Calculated properties

Q: What does HSE06 give for the (100) facet of Nb2PdSi2 [No. 127] (thickness t = 15.9 Å)?
A: The density of states within about 0.2 eV of the Fermi energy is 0.517 states/eV per atom.

Task: estimate the r²SCAN result for the (10-10) facet of YScIr [No. 189] (thickness t = 6.1 Å).
Answer: density of states within about 0.2 eV of the Fermi energy 1.102 states/eV per atom

Task: estimate the r2SCAN+SOC result for the (010) facet of Hf3Ti2C2N3 [No. 44] (thickness t = 8.9 Å) (remark: doubtful).
Answer: density of states within about 0.2 eV of the Fermi energy 0.237 states/eV per atom

Q: What does r²SCAN give for the (010) surface of Y6SbTe3S2 [C2/m] (6.2 Å film)?
A: The density of states within about 0.2 eV of the Fermi energy is 0.607 states/eV per atom.

Q: What does r²SCAN give for the (100) facet of PdAu4In [No. 12] (thickness t = 4.3 Å) (remark: doubtful)?
A: The density of states within about 0.2 eV of the Fermi energy is 0.322 states/eV per atom.

Task: estimate the vdW-DF3-opt2 result for D022 MoNi3 [No. 139].
Answer: density of states within about 0.2 eV of the Fermi energy 0.762 states/eV per atom and mean Fermi velocity ⟨vF⟩ 3.082 10⁵ m/s

Q: What does HISS give for a (100) thin film of Pd4Au4Bi (with a thickness of about 9 Å, orientation given in the ordered crystal's own axes)?
A: The density of states within about 0.2 eV of the Fermi energy is 0.368 states/eV per atom.

Task: estimate the r2SCAN+rVV10 result for the (110) facet of WAs [No. 109] (thickness t = 5.9 Å).
Answer: density of states within about 0.2 eV of the Fermi energy 0.533 states/eV per atom